First-principles data

crystal & symmetry & case & observed & method & remark & result \\
\hline
monoclinic CaSi₂O₅ & - & - & - & HSE06 & - & net magnetic moment μ 0.00 μB/atom \\
Na3SrBiO5 & P-1 & - & - & r2SCAN & - & density 5.21 g/cc; energy above the lowest-energy combination of other phases 4 meV atom⁻¹; crystal binding energy relative to isolated atoms 3.96 eV atom⁻¹ \\
V6CoSb & Pm-3 & - & - & r2SCAN & - & average volume per atom 13.7 Å^3/atom \\
DyCrO4 & I41/amd & - & - & PBE & 4f moments left out & net magnetic moment μ 0.17 μB/atom \\
RbTl2AlF6 & Immm & - & - & HSE06 & - & calculated E_gap 5.80 eV \\
Li₆Co₃I₁₄ & P1̄ & - & - & r2SCAN+rVV10 & - & E_form -0.77 eV atom⁻¹ \\
CdNiF₄ & P4̄2₁m & - & - & r2SCAN+U & - & calculated minimum vertical gap between the valence and conduction bands 3.80 eV \\
Ca₃ZnCoO₆ & R3̄c & double counting: following, kelvin: 600 & - & PBEsol+DMFT at 600 K & - & proportion of states on the magnetic ions at that gap's poorer edge 74 % \\
Ti₃Mn₆ZnAl₂ & Immm & - & - & PBE & - & average volume per atom 13.3 Å^3/atom \\
La₂Lu₃Pb₃ & P6₃/mcm & - & - & r2SCAN & - & net magnetic moment μ 0.00 μB/atom \\
KLiLu₂Te₄ & R3̄m & - & - & r2SCAN+rVV10 & - & E_form -1.51 eV atom⁻¹ \\
EuBeSi & P6₃/mmc & - & - & r2SCAN & - & modulus of rigidity 60 GPa; E-modulus 138 GPa \\
RbAlF₄ & Pmmn & - & - & r2SCAN & - & density 3.83 g/cc; energy above the lowest-energy combination of other phases -20 meV atom⁻¹; crystal binding energy relative to isolated atoms 4.96 eV atom⁻¹ \\
CoNiAl₂ & P4/mmm & - & - & r2SCAN & - & bulk elastic modulus 178 GPa \\
NaCaYF₆ & P3 & - & - & r2SCAN & - & net magnetic moment μ 0.00 μB/atom \\
NaInS₂ & R3̄m & - & band gap = 2.3 eV & TASK & - & calculated E_gap 3.13 eV \\
V₆O₁₃ & C2/m & - & - & r2SCAN & the magnetic order is undecided & largest atom-resolved magnetic moment 1.00 Bohr magnetons; saturation magnetisation μ_0M_s 0.19 T; magnitude of the spin polarisation of the Fermi-level density of states 100 %; energy of the lowest non-ferromagnetic order relative to the ferromagnetic state 0.0 meV per magnetic atom \\
LiUOsO6 & P-31c & - & - & r2SCAN & - & net magnetic moment μ 0.00 μB/atom \\
L10 PdCd & - & - & - & r2SCAN & - & density 10.75 g/cc; energy above the lowest-energy combination of other phases -51 meV atom⁻¹; crystal binding energy relative to isolated atoms 3.05 eV atom⁻¹; N(EF) 0.23 per eV per atom \\
KNiF₂ & P4/mmm & start: HSE06 & - & DFT (HSE06) & - & HSE06 band gap before the G0W0 quasiparticle correction 2.48 eV \\
KYSiS4 & P21 & - & - & HSEsol & - & E_form -1.61 eV atom⁻¹ \\
NaReO4 & Cmcm & - & NaReO4 (I41/a): formation enthalpy = -249.4 kcal/mol (298 K) & PBE & - & E_form -1.88 eV atom⁻¹ \\
Tl2ReCl6 & Fm-3m & - & - & r2SCAN+rVV10 & - & density 5.81 g/cc; energy above the lowest-energy combination of other phases -108 meV atom⁻¹; crystal binding energy relative to isolated atoms 3.45 eV atom⁻¹ \\
NiMn₂TiO₆ & R3 & - & - & r2SCAN+rVV10 & - & largest atom-resolved magnetic moment 3.91 Bohr magnetons; saturation magnetisation μ_0M_s 0.47 T; energy of the lowest non-ferromagnetic order relative to the ferromagnetic state -56 meV per magnetic atom \\